{"compound": "L21-Ni₂TiAl(110) slab", "system": "Ni₂TiAl-terminated, with Ni₂TiAl beneath", "method": "r2SCAN", "tensile surface stress averaged over directions [N/m]": 2.8}
{"compound": "Sb₃Se₄(01-12) slab", "space_group": "R-3m", "system": "Se-terminated, with Se and Sb beneath", "method": "r2SCAN+rVV10", "tensile surface stress averaged over directions [N/m]": 0.7}
{"compound": "Ti₃VC₃(001) slab", "space_group": "Cmcm", "system": "Ti₃VC₃-terminated, with Ti₃VC₃ beneath", "method": "r2SCAN", "tensile surface stress averaged over directions [N/m]": 2.2}
{"compound": "BaYCuS₃(100) slab", "space_group": "Cmcm", "system": "BaYCuS₃-terminated, with BaYCuS₃ beneath", "method": "r2SCAN", "tensile surface stress averaged over directions [N/m]": 0.7}
{"compound": "MnSe₂O₅(11-1) slab", "space_group": "C2/c", "system": "O-terminated, with Se beneath", "method": "r2SCAN+U", "tensile surface stress averaged over directions [N/m]": 0.4}
{"compound": "NdNi₂Si₂(101) slab", "space_group": "I4/mmm", "system": "Si-terminated, with Ni beneath", "method": "r2SCAN", "tensile surface stress averaged over directions [N/m]": 1.3}
{"compound": "Ba2Bi2O5", "space_group": "P21/c", "system": "(100) surface, ending in half a plane of O over Bi", "method": "r2SCAN", "tensile surface stress averaged over directions [N/m]": -0.2}
{"compound": "Y₆PtSe₂S₃(100) slab", "space_group": "C2/m", "system": "Y₂SeS-terminated, with Y₂PtS beneath", "method": "r2SCAN", "tensile surface stress averaged over directions [N/m]": 1.6}